Computed values

marcasite FeTe$_{2}$ (space group Pnnm, #58)
functional: DFT-r2SCAN
strongest infrared line: 268 cm-1
strongest infrared line's intensity: 484 km/mol
total infrared intensity: 1571 km/mol
highest polar longitudinal frequency: 307 cm-1

MnBa$_{3}$Sb$_{2}$O$_{9}$ (space group C2/c, #15)
functional: r2SCAN+U and HSE06
strongest infrared line: 294 cm-1
strongest infrared line's intensity: 1278 km/mol
total infrared intensity: 9670 km/mol
highest polar longitudinal frequency: 722 cm-1

ZnMg$_{3}$O$_{4}$ (space group Cm, #8)
functional: DFT-r2SCAN
strongest infrared line: 445 cm-1
strongest infrared line's intensity: 828 km/mol
total infrared intensity: 4055 km/mol
highest polar longitudinal frequency: 702 cm-1

PbMnS$_{2}$O$_{8}$ (space group P4$_{3}$2$_{1}$2, #96)
functional: r2SCAN+U and HSE06
strongest infrared line: 1061 cm-1
strongest infrared line's intensity: 1961 km/mol
total infrared intensity: 8141 km/mol
highest polar longitudinal frequency: 1221 cm-1

In$_{2}$Sr$_{3}$As$_{4}$ (space group Pnnm, #58)
functional: r2SCAN+rVV10 and r2SCAN
strongest infrared line: 170 cm-1
strongest infrared line's intensity: 799 km/mol
total infrared intensity: 2347 km/mol
highest polar longitudinal frequency: 227 cm-1

Fe$_{4}$NiCuO$_{8}$ (space group C2/m, #12)
functional: r2SCAN+U and HSE06
strongest infrared line: 560 cm-1
strongest infrared line's intensity: 1824 km/mol
total infrared intensity: 11612 km/mol
highest polar longitudinal frequency: 721 cm-1

ZrCaO$_{3}$ (space group R3c, #161)
functional: DFT-r2SCAN
strongest infrared line: 326 cm-1
strongest infrared line's intensity: 1633 km/mol
total infrared intensity: 6027 km/mol
highest polar longitudinal frequency: 724 cm-1

KAu(SO4)2 (space group C2/c)
functional: DFT-r2SCAN
strongest infrared line: 810 cm-1
strongest infrared line's intensity: 3017 km/mol
total infrared intensity: 6874 km/mol
highest polar longitudinal frequency: 1349 cm-1

CaCrF5 (space group C2/c)
functional: r2SCAN+U and HSE06
strongest infrared line: 567 cm-1
strongest infrared line's intensity: 715 km/mol
total infrared intensity: 2382 km/mol
highest polar longitudinal frequency: 713 cm-1

Zr$_{8}$Sc$_{2}$O$_{19}$ (space group P$\bar{4}$m2, #115)
functional: DFT-r2SCAN
strongest infrared line: 301 cm-1
strongest infrared line's intensity: 8154 km/mol
total infrared intensity: 36430 km/mol
highest polar longitudinal frequency: 738 cm-1

BiCa$_{2}$Sr$_{2}$SbO (space group I4mm, #107)
functional: r2SCAN+rVV10 and r2SCAN
strongest infrared line: 288 cm-1
strongest infrared line's intensity: 1745 km/mol
total infrared intensity: 3321 km/mol
highest polar longitudinal frequency: 338 cm-1

monoclinic Ga$_{2}$S$_{3}$
functional: DFT-r2SCAN
strongest infrared line: 308 cm-1
strongest infrared line's intensity: 395 km/mol
total infrared intensity: 1609 km/mol
highest polar longitudinal frequency: 429 cm-1
measured: Ga2S3 (γ, F-43m): zone-centre LO phonon = 10.8 THz (298 K, infrared reflectivity)

Sr2CoRuO6 (space group C2/m)
functional: r2SCAN+U and HSE06
strongest infrared line: 587 cm-1
strongest infrared line's intensity: 3766 km/mol
total infrared intensity: 17184 km/mol
highest polar longitudinal frequency: 814 cm-1

CdC$_{2}$O$_{2}$N$_{2}$H$_{6}$I$_{2}$ (space group P$\bar{1}$, #2)
functional: r2SCAN+rVV10 and r2SCAN
strongest infrared line: 3332 cm-1
strongest infrared line's intensity: 2061 km/mol
total infrared intensity: 7649 km/mol
highest polar longitudinal frequency: 3583 cm-1

CrSrF$_{4}$ (space group I4/mcm, #140)
functional: r2SCAN+U and HSE06
strongest infrared line: 467 cm-1
strongest infrared line's intensity: 363 km/mol
total infrared intensity: 1339 km/mol
highest polar longitudinal frequency: 570 cm-1

MnC6O6N2H6S2F6 (space group P-1)
functional: r2SCAN+U+rVV10 and HSE06
strongest infrared line: 1194 cm-1
strongest infrared line's intensity: 1988 km/mol
total infrared intensity: 7496 km/mol
highest polar longitudinal frequency: 3148 cm-1

Sn$_{2}$MnSr$_{2}$O$_{8}$ (space group C2/m, #12)
functional: r2SCAN+U and HSE06
strongest infrared line: 441 cm-1
strongest infrared line's intensity: 2561 km/mol
total infrared intensity: 8729 km/mol
highest polar longitudinal frequency: 671 cm-1

Ga2Se5 (space group I4/m)
functional: r2SCAN+rVV10 and r2SCAN
strongest infrared line: 118 cm-1
strongest infrared line's intensity: 988 km/mol
total infrared intensity: 2447 km/mol
highest polar longitudinal frequency: 271 cm-1

lenaite (FeAgS$_{2}$)
functional: r2SCAN and HSE06
strongest infrared line: 359 cm-1
strongest infrared line's intensity: 528 km/mol
total infrared intensity: 1421 km/mol
highest polar longitudinal frequency: 412 cm-1

ZnSbF$_{5}$ (space group P2$_{1}$/c, #14)
functional: DFT-r2SCAN
strongest infrared line: 413 cm-1
strongest infrared line's intensity: 321 km/mol
total infrared intensity: 2393 km/mol
highest polar longitudinal frequency: 571 cm-1

BaNaP$_{3}$O$_{6}$N$_{3}$H$_{3}$ (space group C2/m, #12)
functional: DFT-r2SCAN
strongest infrared line: 1209 cm-1
strongest infrared line's intensity: 1648 km/mol
total infrared intensity: 10310 km/mol
highest polar longitudinal frequency: 3453 cm-1

ZrO$_{2}$ (space group Pnma, #62)
functional: DFT-r2SCAN
strongest infrared line: 365 cm-1
strongest infrared line's intensity: 895 km/mol
total infrared intensity: 3421 km/mol
highest polar longitudinal frequency: 736 cm-1
measured: ZrO2 (fluorite, Fm-3m): zone-centre LO phonon = 680 cm⁻¹

Co2SiO4 (space group Pnma)
functional: r2SCAN+U and HSE06
strongest infrared line: 866 cm-1
strongest infrared line's intensity: 742 km/mol
total infrared intensity: 4183 km/mol
highest polar longitudinal frequency: 1034 cm-1

Zn$_{2}$CdO$_{3}$ (space group Cc, #9)
functional: DFT-r2SCAN
strongest infrared line: 370 cm-1
strongest infrared line's intensity: 1051 km/mol
total infrared intensity: 3247 km/mol
highest polar longitudinal frequency: 543 cm-1

MgGaAlTe2Se2 (space group C2)
functional: r2SCAN+rVV10 and r2SCAN
strongest infrared line: 259 cm-1
strongest infrared line's intensity: 366 km/mol
total infrared intensity: 1903 km/mol
highest polar longitudinal frequency: 374 cm-1

PtLa$_{2}$BaO$_{5}$ (space group P4/mbm, #127)
functional: DFT-r2SCAN
strongest infrared line: 555 cm-1
strongest infrared line's intensity: 1706 km/mol
total infrared intensity: 7602 km/mol
highest polar longitudinal frequency: 669 cm-1

HfAg$_{2}$Ba$_{2}$Se$_{5}$ (space group C2/m, #12)
functional: r2SCAN+rVV10 and r2SCAN
strongest infrared line: 101 cm-1
strongest infrared line's intensity: 634 km/mol
total infrared intensity: 2708 km/mol
highest polar longitudinal frequency: 211 cm-1

NbCoSr$_{2}$O$_{6}$ (space group Fm$\bar{3}$m, #225)
functional: r2SCAN+U
strongest infrared line: 583 cm-1
strongest infrared line's intensity: 6812 km/mol
total infrared intensity: 13616 km/mol
highest polar longitudinal frequency: 779 cm-1

Mg2(AsO4)F (space group Cc)
functional: DFT-r2SCAN
strongest infrared line: 826 cm-1
strongest infrared line's intensity: 294 km/mol
total infrared intensity: 3819 km/mol
highest polar longitudinal frequency: 933 cm-1

CoNiP$_{4}$O$_{12}$ (space group C2/c, #15)
functional: r2SCAN+U and HSE06
strongest infrared line: 997 cm-1
strongest infrared line's intensity: 2702 km/mol
total infrared intensity: 12920 km/mol
highest polar longitudinal frequency: 1371 cm-1

Cu$_{3}$In$_{2}$P$_{4}$O$_{16}$ (space group P2$_{1}$/c, #14)
functional: r2SCAN and HSE06
strongest infrared line: 1070 cm-1
strongest infrared line's intensity: 2148 km/mol
total infrared intensity: 17069 km/mol
highest polar longitudinal frequency: 1206 cm-1

Pr2Mn2O3Se2 (space group I4/mmm)
functional: r2SCAN and HSE06
strongest infrared line: 342 cm-1
strongest infrared line's intensity: 2740 km/mol
total infrared intensity: 7242 km/mol
highest polar longitudinal frequency: 544 cm-1